At the GGA-PBEsol level, BaSrHf2O6 (space group Fm-3m) shows a mean electron mass of 0.46 m_e.
According to rSCAN, BaSr2Ti2SnO9 (space group P3m1) (+2% biaxial strain in the (11-20) plane) has a mean electron mass of 1.47 m_e.
According to r²SCAN, a sheet of Ga2SeS (+1% biaxial strain in its plane) has a mean electron mass of 0.46 m_e.
According to GGA-PBE, Ge3Si3N8 (space group P-6) (+1.2% biaxial strain in the (0001) plane) has a mean electron mass of 0.35 m_e.
According to GGA-PBEsol, GeSi<sub>3</sub>O<sub>8</sub> (space group C2, #5) (-0.5% (001) biaxial strain) has a mean electron mass of 0.62 m_e.
According to GGA-PBEsol, AlInC<sub>3</sub>N<sub>6</sub> (space group R3c, #161) (using the InGaC<sub>3</sub>N<sub>6</sub> cell parameters) has a mean electron mass of 0.91 m_e.
According to DFT-LDA, Ga<sub>2</sub>AlBN<sub>4</sub> (space group R3m, #160) has a mean electron mass of 0.40 m_e.
According to LAK, Sr<sub>2</sub>HfZrO<sub>6</sub> (strontium hafnium zirconium oxide) (space group P4/mmm, #123) has a mean electron mass of 0.55 m_e.
According to LAK, orthorhombic tin selenide (space group Pnma, #62) has a mean electron mass of 0.22 m_e.
At the DFT-LDA level, RuFeS4 (space group P2/m) (remark: doubtful) shows a mean electron mass of 0.60 m_e.
According to GGA-PBE, WN<sub>2</sub> (tungsten dinitride) (space group Fd-3m, #227) ([001] axis strained uniaxially by +4.5%) has a mean electron mass of 0.15 m_e.
According to GGA-PBE, ZrSi2O6 (space group C2) (+2% uniaxial strain along [100], other dimensions held) has a mean electron mass of 0.73 m_e.
At the PBE+D3(BJ) level, W<sub>3</sub>MoSe<sub>4</sub>Te<sub>4</sub> (space group Pmm2, #25) shows a mean electron mass of 0.58 m_e.
At the PBEsol+D3(BJ) level, Ga<sub>2</sub>AlAs<sub>3</sub> (gallium aluminum arsenide) (space group P3m1, #156) (+2.4% (0001) biaxial strain) shows a mean electron mass of 0.05 m_e.
At the GLLB-SC level, SrPbTiSnO6 (space group R3m) (+1.5% uniaxial strain along [0001]) shows a mean electron mass of 0.49 m_e.
According to revTPSS, Ba<sub>2</sub>ScNbO<sub>6</sub> (barium scandium niobium oxide) (space group P4/mmm, #123) ([110] axis strained uniaxially by +2%) (remark: doubtful) has a mean electron mass of 0.42 m_e.